First-principles data

Ca3RhCu (001) in Pmmn, No. 59, slab thickness = 6.5 Å
functional: optB88-vdW
remark: doubtful: it includes the strain energy of another functional's geometry
surface formation energy: 0.6 J/m2

ordered In0.2Ga0.2Al0.6P (11-20) in R3m, No. 160, slab thickness = 7.8 Å
functional: r²SCAN
surface formation energy: 0.9 J/m2

Ag2CuSnSe4 in I-4, (100) surface, 8.8 Å film
functional: r²SCAN
surface formation energy: 0.5 J/m2

Ca2Ag (10-10) in P-62m, No. 189, slab thickness = 21.2 Å
functional: PET-OMat-S (machine-learned potential)
surface formation energy: 0.4 J/m2

Cs2SnBr4I2 (100) in I4/mmm, No. 139, slab thickness = 11.9 Å
functional: HSE
surface formation energy: 0.1 J/m2

Sc2Te3 in R-3c, (0001) surface, 9.9 Å film
functional: HSE
remark: doubtful: it includes the strain energy of another functional's geometry
surface formation energy: 0.0 J/m2

AgCuNiSn (010) in P2_1/m, No. 11, slab thickness = 4.3 Å
functional: GGA-PBEsol
surface formation energy: 1.1 J/m2

ordered Ge0.5Si0.5O2 (010) in Cmmm, No. 65, slab thickness = 12.3 Å
functional: HSE
surface formation energy: 1.1 J/m2

Sc3Ir2In3 in P-62m, (10-10) surface, 19.2 Å film
functional: DFT-LDA
remark: doubtful: it includes the strain energy of another functional's geometry
surface formation energy: 1.9 J/m2

NiAl6 in R-3, (11-20) surface, 11.0 Å film
functional: DFT-LDA
remark: doubtful: it includes the strain energy of another functional's geometry
surface formation energy: 1.1 J/m2

Ag4Cu3 (100) in I4mm, No. 107, slab thickness = 4.2 Å
functional: r²SCAN
surface formation energy: 1.3 J/m2

FeCo3 (11-20) in R-3m, No. 166, slab thickness = 7.4 Å
functional: r²SCAN
surface formation energy: 2.6 J/m2

ScZrTe in P4/nmm, (101) surface, 10.9 Å film
functional: HISS
remark: doubtful: it includes the strain energy of another functional's geometry
surface formation energy: 1.5 J/m2

MgRh2In (110) in Fm-3m, No. 225, slab thickness = 4.4 Å
functional: GGA-PBEsol
surface formation energy: 1.7 J/m2

Sc5MnCu4 in P4/mmm, (101) surface, 12.5 Å film
functional: HISS
remark: doubtful: it includes the strain energy of another functional's geometry
surface formation energy: 1.7 J/m2

Ag4SiSe4 (010) in Cm, No. 8, slab thickness = 4.4 Å
functional: r2SCAN+D3(BJ)
remark: doubtful: it includes the strain energy of another functional's geometry
surface formation energy: 0.6 J/m2

Hf2AgCu (110) in P4mm, No. 99, slab thickness = 9.4 Å
functional: r²SCAN
surface formation energy: 1.8 J/m2

SrMg2Rh (001) in Cmcm, No. 63, slab thickness = 8.0 Å
functional: GGA-PBEsol
surface formation energy: 0.8 J/m2

BaIrGe in P4/nmm, (100) surface, 8.4 Å film
functional: MACE-MPA-0 (machine-learned potential)
surface formation energy: 0.6 J/m2

Ta4NbMo5 in P4/mmm, (110) surface, 9.0 Å film
functional: r²SCAN
surface formation energy: 2.8 J/m2

Ti3Rh2Pt2 (001) in C2/m, No. 12, slab thickness = 12.6 Å
functional: GGA-PBEsol
surface formation energy: 2.3 J/m2

ordered Cd0.8Hg0.2S0.6Te0.4 (010) in Cm, No. 8, slab thickness = 8.6 Å
functional: HSE
surface formation energy: 0.2 J/m2

L12 FePd3 in Pm-3m, (311) surface, 3.5 Å film
functional: PBEsol+SOC
remark: doubtful: it includes the strain energy of another functional's geometry
surface formation energy: 2.0 J/m2

Y6Al2O (111) in Fm-3m, No. 225, slab thickness = 10.9 Å
functional: HSE
remark: doubtful: it includes the strain energy of another functional's geometry
surface formation energy: 1.1 J/m2

FeZn (110) in P4/mmm, No. 123, slab thickness = 10.7 Å
functional: r²SCAN
remark: doubtful: it includes the strain energy of another functional's geometry
surface formation energy: 1.8 J/m2

HgZn4S3Se2 in Imm2, (100) surface, 5.9 Å film
functional: PET-MAD-S 1.6+D3(BJ) (machine-learned potential)
surface formation energy: 0.6 J/m2

PbCd2ZnSe4 (010) in Cm, No. 8, slab thickness = 6.4 Å
functional: HSEsol
remark: doubtful: it includes the strain energy of another functional's geometry
surface formation energy: 0.2 J/m2

ordered Ba0.75Ca0.25 (11-20) in P-6m2, No. 187, slab thickness = 6.3 Å
functional: GGA-PBEsol
remark: doubtful: a label or description may not fit the structure that was computed
surface formation energy: 0.4 J/m2

Pd3AuIn in Cmcm, (100) surface, 4.6 Å film
functional: HSE
remark: doubtful: it includes the strain energy of another functional's geometry
surface formation energy: 1.2 J/m2

V5Ge (100) in Cmmm, No. 65, slab thickness = 8.2 Å
functional: SG4
remark: doubtful: it includes the strain energy of another functional's geometry
surface formation energy: 2.6 J/m2

Mn3Pt (311) in Pm-3m, No. 221, slab thickness = 5.4 Å
functional: HSE
remark: doubtful: it includes the strain energy of another functional's geometry
surface formation energy: 0.1 J/m2

ScZrRh2 (110) in Fm-3m, No. 225, slab thickness = 11.4 Å
functional: PET-OMat-S (machine-learned potential)
surface formation energy: 1.3 J/m2